Calculated properties

Sn₃CuZr₅ (P6₃/mcm, hexagonal), r2SCAN structure by LAK + Boltzmann transport with a constant mean free path (remark: not checked against measurements) => Δρ⊥/ρ0 (orbital, averaged over three axes, Bλ = 100 T·nm) 3.8 %, Δρ⊥/ρ0 (orbital, averaged over three axes, Bλ = 1000 T·nm) 64 %, longitudinal orbital MR (three-axis average, field × mean free path = 100 T nm) 1.8 %, longitudinal orbital MR (three-axis average, field × mean free path = 1000 T nm) 25 %
NiCaGe₂ (Cmcm, orthorhombic), r2SCAN structure, axes c < a < b by LAK + Boltzmann transport with a constant mean free path (remark: not checked against measurements) => Δρ⊥/ρ0 (orbital, averaged over three axes, Bλ = 100 T·nm) 1.9 %, Δρ⊥/ρ0 (orbital, averaged over three axes, Bλ = 1000 T·nm) 39 %, longitudinal orbital MR (three-axis average, field × mean free path = 100 T nm) 0.89 %, longitudinal orbital MR (three-axis average, field × mean free path = 1000 T nm) 13 %
Lu₃Ge₄ (Cmcm, orthorhombic), r2SCAN structure, axes a < b < c by r2SCAN + spin-orbit coupling + Boltzmann transport with a constant mean free path (remark: not checked against measurements) => Δρ⊥/ρ0 (orbital, averaged over three axes, Bλ = 100 T·nm) 3.0 %, Δρ⊥/ρ0 (orbital, averaged over three axes, Bλ = 1000 T·nm) 61 %, longitudinal orbital MR (three-axis average, field × mean free path = 100 T nm) 0.71 %, longitudinal orbital MR (three-axis average, field × mean free path = 1000 T nm) 9.9 %
NbNiTe5 (Cmcm), r2SCAN structure, axes a < b < c by LAK + Boltzmann transport with a constant mean free path (remark: not checked against measurements; without dispersion, so weakly bound layers or chains may lie too far apart) => Δρ⊥/ρ0 (orbital, averaged over three axes, Bλ = 100 T·nm) 2.8 %, Δρ⊥/ρ0 (orbital, averaged over three axes, Bλ = 1000 T·nm) 68 %, longitudinal orbital MR (three-axis average, field × mean free path = 100 T nm) 0.94 %, longitudinal orbital MR (three-axis average, field × mean free path = 1000 T nm) 12 %
HgPd (P2₁3, cubic), r2SCAN structure by r2SCAN + spin-orbit coupling + Boltzmann transport with a constant mean free path (remark: not checked against measurements) => Δρ⊥/ρ0 (orbital, averaged over three axes, Bλ = 100 T·nm) 3.4 %, Δρ⊥/ρ0 (orbital, averaged over three axes, Bλ = 1000 T·nm) 72 %, longitudinal orbital MR (three-axis average, field × mean free path = 100 T nm) 1.9 %, longitudinal orbital MR (three-axis average, field × mean free path = 1000 T nm) 35 %
CoB (Pnma, orthorhombic), r2SCAN structure, axes b < c < a by LAK + Boltzmann transport with a constant mean free path (remark: not checked against measurements; it has a gap, or nearly one, in some functional, so may be no metal) => Δρ⊥/ρ0 (orbital, averaged over three axes, Bλ = 100 T·nm) 2.2 %, Δρ⊥/ρ0 (orbital, averaged over three axes, Bλ = 1000 T·nm) 110 %, longitudinal orbital MR (three-axis average, field × mean free path = 100 T nm) 0.51 %, longitudinal orbital MR (three-axis average, field × mean free path = 1000 T nm) 13 %
anti-Th3P4-type La₄Sb₃, r2SCAN structure by r2SCAN + Boltzmann transport with a constant mean free path (remark: not checked against measurements; without dispersion, so weakly bound layers or chains may lie too far apart) => Δρ⊥/ρ0 (orbital, averaged over three axes, Bλ = 100 T·nm) 2.4 %, Δρ⊥/ρ0 (orbital, averaged over three axes, Bλ = 1000 T·nm) 62 %, longitudinal orbital MR (three-axis average, field × mean free path = 100 T nm) 1.3 %, longitudinal orbital MR (three-axis average, field × mean free path = 1000 T nm) 12 %
TlNa (Cmcm, orthorhombic), r2SCAN structure, axes c < b < a by PBEsol + Boltzmann transport with a constant mean free path (remark: not checked against measurements) => Δρ⊥/ρ0 (orbital, averaged over three axes, Bλ = 100 T·nm) 4.5 %, Δρ⊥/ρ0 (orbital, averaged over three axes, Bλ = 1000 T·nm) 87 %, longitudinal orbital MR (three-axis average, field × mean free path = 100 T nm) 2.0 %, longitudinal orbital MR (three-axis average, field × mean free path = 1000 T nm) 26 %
AlPd₂Sr₂ (Fdd2, orthorhombic), r2SCAN structure, axes c < a < b by LAK + Boltzmann transport with a constant mean free path (remark: not checked against measurements) => Δρ⊥/ρ0 (orbital, averaged over three axes, Bλ = 100 T·nm) 2.8 %, Δρ⊥/ρ0 (orbital, averaged over three axes, Bλ = 1000 T·nm) 73 %, longitudinal orbital MR (three-axis average, field × mean free path = 100 T nm) 0.96 %, longitudinal orbital MR (three-axis average, field × mean free path = 1000 T nm) 16 %
Ca₂LiSi₃ (Pnnm, orthorhombic), r2SCAN structure, axes c < a < b by PBEsol + Boltzmann transport with a constant mean free path (remark: not checked against measurements) => Δρ⊥/ρ0 (orbital, averaged over three axes, Bλ = 100 T·nm) 1.2 %, Δρ⊥/ρ0 (orbital, averaged over three axes, Bλ = 1000 T·nm) 63 %, longitudinal orbital MR (three-axis average, field × mean free path = 100 T nm) 0.58 %, longitudinal orbital MR (three-axis average, field × mean free path = 1000 T nm) 17 %
LuPtP (P-6m2), r2SCAN structure by PBEsol + Boltzmann transport with a constant mean free path (remark: not checked against measurements; the lattice has imaginary phonons at 295 K in one or more functionals) => Δρ⊥/ρ0 (orbital, averaged over three axes, Bλ = 100 T·nm) 0.24 %, Δρ⊥/ρ0 (orbital, averaged over three axes, Bλ = 1000 T·nm) 12 %, longitudinal orbital MR (three-axis average, field × mean free path = 100 T nm) 0.034 %, longitudinal orbital MR (three-axis average, field × mean free path = 1000 T nm) 2.0 %
SnP (I4mm), r2SCAN structure by PBEsol + Boltzmann transport with a constant mean free path (remark: not checked against measurements) => Δρ⊥/ρ0 (orbital, averaged over three axes, Bλ = 100 T·nm) 0.39 %, Δρ⊥/ρ0 (orbital, averaged over three axes, Bλ = 1000 T·nm) 14 %, longitudinal orbital MR (three-axis average, field × mean free path = 100 T nm) 0.083 %, longitudinal orbital MR (three-axis average, field × mean free path = 1000 T nm) 3.2 %
RhNiP (P-62m, hexagonal), r2SCAN structure by r2SCAN + Boltzmann transport with a constant mean free path (remark: not checked against measurements) => Δρ⊥/ρ0 (orbital, averaged over three axes, Bλ = 100 T·nm) 0.96 %, Δρ⊥/ρ0 (orbital, averaged over three axes, Bλ = 1000 T·nm) 41 %, longitudinal orbital MR (three-axis average, field × mean free path = 100 T nm) 0.19 %, longitudinal orbital MR (three-axis average, field × mean free path = 1000 T nm) 4.7 %
C15 Pt₂Ca (Fd-3m, cubic), r2SCAN structure by r2SCAN + spin-orbit coupling + Boltzmann transport with a constant mean free path (remark: not checked against measurements) => Δρ⊥/ρ0 (orbital, averaged over three axes, Bλ = 100 T·nm) 1.2 %, Δρ⊥/ρ0 (orbital, averaged over three axes, Bλ = 1000 T·nm) 46 %, longitudinal orbital MR (three-axis average, field × mean free path = 100 T nm) 0.80 %, longitudinal orbital MR (three-axis average, field × mean free path = 1000 T nm) 23 %
Y4PtGa12 (Im-3m), r2SCAN structure by r2SCAN + Boltzmann transport with a constant mean free path (remark: not checked against measurements) => Δρ⊥/ρ0 (orbital, averaged over three axes, Bλ = 100 T·nm) 8.5 %, Δρ⊥/ρ0 (orbital, averaged over three axes, Bλ = 1000 T·nm) 210 %, longitudinal orbital MR (three-axis average, field × mean free path = 100 T nm) 5.4 %, longitudinal orbital MR (three-axis average, field × mean free path = 1000 T nm) 36 %
tetragonal Ni₂BaAs₂ (I4/mmm, tetragonal), r2SCAN structure by r2SCAN + spin-orbit coupling + Boltzmann transport with a constant mean free path (remark: not checked against measurements) => Δρ⊥/ρ0 (orbital, averaged over three axes, Bλ = 100 T·nm) 0.95 %, Δρ⊥/ρ0 (orbital, averaged over three axes, Bλ = 1000 T·nm) 36 %, longitudinal orbital MR (three-axis average, field × mean free path = 100 T nm) 0.22 %, longitudinal orbital MR (three-axis average, field × mean free path = 1000 T nm) 9.3 %
B2 ZnAu, r2SCAN structure by r2SCAN + spin-orbit coupling + Boltzmann transport with a constant mean free path (remark: not checked against measurements; the lattice has imaginary phonons at 295 K in one or more functionals) => Δρ⊥/ρ0 (orbital, averaged over three axes, Bλ = 100 T·nm) 0.33 %, Δρ⊥/ρ0 (orbital, averaged over three axes, Bλ = 1000 T·nm) 15 %, longitudinal orbital MR (three-axis average, field × mean free path = 100 T nm) 0.16 %, longitudinal orbital MR (three-axis average, field × mean free path = 1000 T nm) 6.6 %
Rh₃Ca₄H₁₂ (Im-3m, cubic), r2SCAN structure by r2SCAN + Boltzmann transport with a constant mean free path (remark: not checked against measurements) => Δρ⊥/ρ0 (orbital, averaged over three axes, Bλ = 100 T·nm) 1.4 %, Δρ⊥/ρ0 (orbital, averaged over three axes, Bλ = 1000 T·nm) 30 %, longitudinal orbital MR (three-axis average, field × mean free path = 100 T nm) 0.14 %, longitudinal orbital MR (three-axis average, field × mean free path = 1000 T nm) 1.0 %
Al₂Sr₃Ge₂ (Immm, orthorhombic), r2SCAN structure, axes a < b < c by HSE06 + Boltzmann transport with a constant mean free path (remark: not checked against measurements) => Δρ⊥/ρ0 (orbital, averaged over three axes, Bλ = 100 T·nm) 0.57 %, Δρ⊥/ρ0 (orbital, averaged over three axes, Bλ = 1000 T·nm) 31 %, longitudinal orbital MR (three-axis average, field × mean free path = 100 T nm) 0.23 %, longitudinal orbital MR (three-axis average, field × mean free path = 1000 T nm) 9.4 %
Pd₂Mo₃N (P4₁32, cubic), r2SCAN structure by PBEsol + Boltzmann transport with a constant mean free path (remark: not checked against measurements) => Δρ⊥/ρ0 (orbital, averaged over three axes, Bλ = 100 T·nm) 3.6 %, Δρ⊥/ρ0 (orbital, averaged over three axes, Bλ = 1000 T·nm) 84 %, longitudinal orbital MR (three-axis average, field × mean free path = 100 T nm) 2.2 %, longitudinal orbital MR (three-axis average, field × mean free path = 1000 T nm) 26 %
NiW₃B₃ (Cmcm, orthorhombic), r2SCAN structure, axes a < b < c by HSE06 + Boltzmann transport with a constant mean free path (remark: not checked against measurements) => Δρ⊥/ρ0 (orbital, averaged over three axes, Bλ = 100 T·nm) 1.3 %, Δρ⊥/ρ0 (orbital, averaged over three axes, Bλ = 1000 T·nm) 35 %, longitudinal orbital MR (three-axis average, field × mean free path = 100 T nm) 0.53 %, longitudinal orbital MR (three-axis average, field × mean free path = 1000 T nm) 13 %
211 MAX phase AlNb₂C, r2SCAN structure by r2SCAN + spin-orbit coupling + Boltzmann transport with a constant mean free path (remark: not checked against measurements) => Δρ⊥/ρ0 (orbital, averaged over three axes, Bλ = 100 T·nm) 1.1 %, Δρ⊥/ρ0 (orbital, averaged over three axes, Bλ = 1000 T·nm) 45 %, longitudinal orbital MR (three-axis average, field × mean free path = 100 T nm) 0.41 %, longitudinal orbital MR (three-axis average, field × mean free path = 1000 T nm) 11 %
LaCu2Si2 (I4/mmm), r2SCAN structure by r2SCAN + Boltzmann transport with a constant mean free path (remark: not checked against measurements) => Δρ⊥/ρ0 (orbital, averaged over three axes, Bλ = 100 T·nm) 0.77 %, Δρ⊥/ρ0 (orbital, averaged over three axes, Bλ = 1000 T·nm) 25 %, longitudinal orbital MR (three-axis average, field × mean free path = 100 T nm) 0.54 %, longitudinal orbital MR (three-axis average, field × mean free path = 1000 T nm) 20 %
PtScP (Pnma, orthorhombic), r2SCAN structure, axes b < a < c by HSE06 + Boltzmann transport with a constant mean free path (remark: not checked against measurements; its Fermi surface is small, so slight doping could change this greatly) => Δρ⊥/ρ0 (orbital, averaged over three axes, Bλ = 100 T·nm) 4.4 %, Δρ⊥/ρ0 (orbital, averaged over three axes, Bλ = 1000 T·nm) 180 %, longitudinal orbital MR (three-axis average, field × mean free path = 100 T nm) 1.4 %, longitudinal orbital MR (three-axis average, field × mean free path = 1000 T nm) 35 %